Q: What does r2SCAN-D4/SMD//B3LYP-D4 with no outer waters give for the aqueous conversion of [Ce(C2H3O2)(H2O)7]²⁺ (tricapped trigonal prismatic, doublet, ligand bound by 2 carboxyl O) to [Ce(C2H3O2)(H2O)7]²⁺ (dodecahedral, doublet, ligand bound by 1 carboxyl O) (ligand, in any protonation state: acetate) (remark: not checked against measurements; Ce's f orbital was held fixed, which can move it by several kJ/mol)?
A: The standard Gibbs energy change at 25 °C is 1.2 kJ mol⁻¹.

Task: estimate the ωB97M-V/SMD//B3LYP-D4 with no outer waters result for the aqueous conversion of [Cu(C6H5O7)(H2O)3]⁻ (octahedral, doublet, ligand bound by 1 alcohol OH and 2 carboxyl O, protonated at coordinated alcohol O) to [Cu(C6H5O7)(H2O)4]⁻ (octahedral, doublet, ligand bound by 1 alcohol OH and 1 carboxyl O, protonated at coordinated alcohol O) (balanced by liquid water; ligand, in any protonation state: citrate) (remark: not checked against measurements).
Answer: standard Gibbs energy change at 25 °C 21.6 kJ mol⁻¹

Task: estimate the LC-ωPBE-D3(BJ)/SMD//B3LYP-D4 with no outer waters result for the aqueous conversion of [Co(C2H3N3)(OH)(H2O)4]²⁺ (octahedral, singlet, ligand bound by 1 ring N, protonated at ring N) to [Co(C2H3N3)(OH)(H2O)4]²⁺ (octahedral, quintet, ligand bound by 1 ring N, protonated at ring N) (ligand, in any protonation state: 1,2,4-triazole) (remark: not checked against measurements).
Answer: standard Gibbs energy change at 25 °C 25.2 kJ mol⁻¹

Task: estimate the r2SCAN-D4/SMD//B3LYP-D4 with no outer waters result for the aqueous conversion of [TiO(C2H3O2)(OH)2(H2O)2]⁻ (distorted octahedral, singlet, ligand bound by 1 carboxyl O) to [TiO(C2H3O2)(OH)2]⁻ (tetrahedral, singlet, ligand bound by 1 carboxyl O) (balanced by liquid water; ligand, in any protonation state: acetate) (remark: not checked against measurements).
Answer: standard Gibbs energy change at 25 °C -3.9 kJ mol⁻¹

Task: estimate the LC-ωPBE-D3(BJ)/SMD//B3LYP-D4 with no outer waters result for the aqueous conversion of [MoO2(C4H5O6)(OH)(H2O)] (distorted octahedral, singlet, ligand bound by 1 alcohol OH and 1 carboxyl O, protonated at alcohol O, carboxyl O and coordinated alcohol O) to [MoO2(C4H5O6)(OH)] (octahedral, singlet, ligand bound by 1 alcohol O and 2 carboxyl O, protonated at alcohol O and carboxyl O ×2) (balanced by liquid water; ligand, in any protonation state: L-tartrate) (remark: not checked against measurements).
Answer: standard Gibbs energy change at 25 °C 12.9 kJ mol⁻¹

Task: estimate the r2SCAN-D4/SMD//B3LYP-D4 with no outer waters result for the aqueous conversion of [Co(C4H4NO2)(H2O)5]⁺ (octahedral, quartet, ligand bound by 1 amide N) to [Co(C4H4NO2)(H2O)4]⁺ (trigonal bipyramidal, quartet, ligand bound by 1 amide N) (balanced by liquid water; ligand, in any protonation state: succinimidate) (remark: not checked against measurements).
Answer: standard Gibbs energy change at 25 °C 20.2 kJ mol⁻¹

Q: What does ωB97M-V/SMD//B3LYP-D4 with no outer waters give for the aqueous conversion of [BiCl(OH)(H2O)4]⁺ (pentagonal pyramidal, singlet) to [BiCl(OH)(H2O)2]⁺ (seesaw, singlet) (stoichiometry completed with H₂O(l)) (remark: not checked against measurements)?
A: The standard Gibbs energy change at 25 °C is -5.7 kJ mol⁻¹.

Task: estimate the ωB97M-V/SMD//B3LYP-D4 with no outer waters result for the aqueous conversion of [Cu(C2H4N4)(H2O)2]⁺ (T-shaped, singlet, ligand bound by 1 ring N, protonated at ring N) to [Cu(C2H4N4)(H2O)]⁺ (linear, singlet, ligand bound by 1 ring N, protonated at ring N) (balanced by liquid water; ligand, in any protonation state: 3-amino-1,2,4-triazole) (remark: not checked against measurements).
Answer: standard Gibbs energy change at 25 °C -3.9 kJ mol⁻¹

Q: What does ωB97M-V/SMD//B3LYP-D4 with no outer waters give for the aqueous conversion of [Co(H3SiO4)(H2O)5]²⁺ (octahedral, singlet, ligand bound by 1 O, protonated at O ×3) to [Co(H3SiO4)(H2O)5]²⁺ (octahedral, quintet, ligand bound by 1 O, protonated at O ×3) (ligand, in any protonation state: silicate) (remark: not checked against measurements)?
A: The standard Gibbs energy change at 25 °C is 7.7 kJ mol⁻¹.

Task: estimate the PBE0-D3(BJ)/SMD//B3LYP-D4 with no outer waters result for the aqueous conversion of [MoO2(OH)2(H2O)] (distorted trigonal bipyramidal, singlet) to [MoO2(OH)2] (tetrahedral, singlet) (stoichiometry completed with H₂O(l)) (remark: not checked against measurements).
Answer: standard Gibbs energy change at 25 °C -9.2 kJ mol⁻¹

Task: estimate the LC-ωPBE-D3(BJ)/SMD//B3LYP-D4 with no outer waters result for the aqueous conversion of [Zn(NH3)2(H2O)4]²⁺ (octahedral, singlet) to [Zn(NH3)2(H2O)3]²⁺ (trigonal bipyramidal, singlet) (stoichiometry completed with H₂O(l)) (remark: not checked against measurements).
Answer: standard Gibbs energy change at 25 °C -13.8 kJ mol⁻¹

Task: estimate the PBE0-D3(BJ)/SMD//B3LYP-D4 with no outer waters result for the aqueous conversion of [Co(C2H4NO2)(OH)(H2O)3] (octahedral, quartet, ligand bound by 1 amine N and 1 carboxyl O) to [Co(C2H4NO2)(OH)(H2O)2] (trigonal bipyramidal, quartet, ligand bound by 1 amine N and 1 carboxyl O) (balanced by liquid water; ligand, in any protonation state: glycinate) (remark: not checked against measurements).
Answer: standard Gibbs energy change at 25 °C -5.3 kJ mol⁻¹